Simulation summary

crystal, space group, theory, net magnetic moment [μB/atom]
tetragonal Ag1 Au1, I41/amd, r2SCAN meta-GGA, 0.0